Simulation summary

* barium calcium manganese nitride (Ba3Ca3Mn2N8) (space group P212121, orthorhombic): DFT (r2SCAN) average Bader volume per Ba atom 24.6 Å³, average Bader volume per Ca atom 12.9 Å³, average Bader volume per Mn atom 7.9 Å³, average Bader volume per N atom 17.3 Å³
* sodium lithium iridium hydride (Na2LiIrH6) (space group P-3m1, trigonal): DFT (r2SCAN) average Bader volume per Na atom 10.1 Å³, average Bader volume per Li atom 3.6 Å³, average Bader volume per Ir atom 21.1 Å³, average Bader volume per H atom 11.7 Å³
* C30H28B2N2O4 (space group P-1, triclinic): r²SCAN+rVV10 average Bader volume per C atom 10.4 Å³, average Bader volume per H atom 6.5 Å³, average Bader volume per B atom 1.5 Å³, average Bader volume per O atom 14.2 Å³, average Bader volume per N atom 11.2 Å³
* CoSbSe (space group Pmn21, orthorhombic): DFT (r2SCAN) average Bader volume per Co atom 12.1 Å³, average Bader volume per Sb atom 21.9 Å³, average Bader volume per Se atom 21.7 Å³